Compound & Space group & Method & Lowest optical phonon frequency at Γ (imaginary shown as negative) [1/cm] \\
\hline
Ba1 Cu1 Sn2 & R$\bar{3}$m & MACE-MPA-0 (machine-learned potential) & 51.54 \\